Computed values

r²SCAN+rVV10 run on Ag3SbTe3 [R-3] finished: electron effective mass in the ab plane = 0.21 m₀, conduction-band effective mass along c = 0.25 m₀
r²SCAN+rVV10 run on Ag(HF2)2 [Fddd] finished: magnetic moment per atom = 0.00 μB per atom